DFT results

formula  space group  functional  result  lab value
Y2HfSi  I4/mmm  DFT (r2SCAN)  density ρ 6.26 g/cm^3; energy relative to competing phases 94 meV per atom; atomization energy per atom 5.28 eV atom⁻¹; total density of states (TDOS) at EF 0.80 per eV per atom  -
MnAlZrO5  Cmc21  hybrid DFT (HSE06)  calculated minimum direct band gap 3.57 eV; density ρ 4.48 g/cm^3  -
Ti2O3(NO3)2  P-1  r2SCAN+U+rVV10  density ρ 2.65 g/cm^3  -
FeO(OH)·H2O  P21/c  r2SCAN+U+rVV10  E_form -1.27 eV atom⁻¹  Fe(OH)3 (phase not stated): formation enthalpy = -823 kJ/mol, or -1.219 eV/atom (298.15 K)